Simulation summary

According to r²SCAN+SOC, electrons in BaCa(O2)2 (P-1) has a thermoelectric power at 300 K and a carrier density of 1e+18 cm⁻³ of -482 μV/K, a thermoelectric power at 300 K and a carrier density of 1e+19 cm⁻³ of -288 μV/K, a thermoelectric power at 300 K and a carrier density of 1e+20 cm⁻³ of -119 μV/K and a thermoelectric power at 300 K and a carrier density of 1e+21 cm⁻³ of -38 μV/K.
According to r²SCAN+SOC, electrons in rhombohedral Ba2BiSbO6 has a maximum PF/τ at 300 K with a Seebeck coefficient of at least 100 μV/K in magnitude of 9.1 ×10¹⁰ W/(m K² s).
At the r²SCAN+U level, cubic Ba2CoTeO6 (Fm-3m, #225) shows a Ba RMS displacement per axis at 0 K of 0.034 Å, a Co RMS displacement per axis at 0 K of 0.041 Å, a Te RMS displacement per axis at 0 K of 0.027 Å and an O RMS displacement per axis at 0 K of 0.059 Å.
At the r2SCAN level, hexagonal Cs2S2O6 (P63mc, #186) shows an elastic stiffness C11 of 32.8 GPa, an elastic stiffness C12 of 16.7 GPa, an elastic stiffness C13 of 8.0 GPa, an elastic stiffness C33 of 15.3 GPa and an elastic stiffness C44 of 9.0 GPa.